4H-SiC [P63mc], Cd on Si's site, in its lowest form at each charge
functional: DD-r2SCAN
remark: not checked against measurements
transition level above valence band (0/-1): 1.20 eV
pressure coefficient of the transition level's height above the valence band (0/-1): 4 meV/GPa
pressure coefficient of the transition level's depth below the conduction band (0/-1): -1 meV/GPa

monoclinic Ga2O3, C(O) center, on the O site with 4 Ga neighbours at a mean 2.01 Å, net spin 1 μB at charge -1 and 0 μB at charge -2, in a metastable form at charge -1
functional: DD-r2SCAN
transition level above valence band (-1/-2): 4.11 eV
transition level below conduction band (-1/-2): 1.43 eV

GeAsSe [Pnna], Cu(i) center
functional: DD-RSH-CAM
remark: not converged with the cell's size; a lower state may be missing; less sure for a partly filled d or f shell; this method missed its lab check
transition level above valence band (+1/-1): 2.11 eV
transition level below conduction band (+1/-1): 0.37 eV

rhombohedral AlF3, Be(Al) center
functional: r2SCAN with HSE06 band edges + a polaron self-interaction correction
remark: the host's gap may be too narrow; this method missed its lab check
transition level above valence band (0/-1): 3.72 eV
transition level below conduction band (0/-1): 6.79 eV